{"compound": "amorphous SiO2 with 4.1 OH per nm²", "system": "band of the antisymmetric C-H stretch of CH3 bonded to N (4 modes per cell) at the reacting site after the step O-H* + O-Hf(NEtMe)3* → (O)2Hf(NEtMe)2* + HNEtMe (earlier: Hf(NEtMe)4 binds at O-H and loses NEtMe as HNEtMe), 1.5 nm² cell", "method": "PBEsol", "remark": "not checked against measurements; one small patch, and a learned potential made the glass; the product may have lower forms", "infrared band strength per cell for out-of-plane polarisation [km/mol]": 37}
{"compound": "H/Si(110) (H-capped everywhere but the reacting site)", "system": "band of the Si-H stretch of SiH bonded to Ge and two Si (one mode per cell) at the reacting site after the step GeH3* → GeH* + H2(g) (at two bonded surface atoms (Ge-GeH3 and Ge-H)), lateral cell size 1.3 nm²", "method": "PBEsol", "remark": "not checked against measurements; the product may have lower forms", "infrared band strength per cell for out-of-plane polarisation [km/mol]": 2.6}
{"compound": "hydroxylated monoclinic HfO2(-111), with 2.3 terminal OH and 2.3 bridging OH per nm²", "system": "band of the O-H stretch of OH bonded to Hf (3 modes per cell) at the reacting site before the step O-H* + HfI4 → O-HfI3* + HI, 1.3 nm² cell", "method": "PBEsol", "remark": "not checked against measurements; rough, from few k-points", "infrared intensity per cell, sum of the two in-plane polarizations [km/mol]": 29}
{"compound": "β-Si3N4(0001) with 6.0 NH2/nm² and 6.0 NH/nm²", "system": "band of the bend of NH bonded to two Si (2 modes per cell) at the reacting site after the step N-H* + SiH3(NiPr2) → N-SiH3* + HNiPr2, lateral cell size 1.5 nm²", "method": "r2SCAN+rVV10", "remark": "not checked against measurements; the product may have lower forms", "infrared band strength per cell for out-of-plane polarisation [km/mol]": 92}